{"formula": "amorphous InGaZnO4 quenched at 270 K/ps", "case": "O atom (neighbours Ga at 1.85 Å (which has 4 O), Ga at 1.95 Å (5 O), Zn at 2.10 Å (4 O), In at 2.24 Å (5 O); 2.92 Å from the defect) at an O vacancy (charge +2; the missing O was bonded to 2 In and 1 Ga; nearest metals In at 2.6 Å, In at 2.6 Å, Zn at 2.8 Å, In at 2.9 Å and Ga at 3.1 Å)", "xc": "r²SCAN", "remark": "such values missed their lab check; a learned potential made the glass", "C_Q (e²qQ/h) of ¹⁷O [MHz]": 2.90, "asymmetry parameter η of the electric field gradient tensor": 0.31}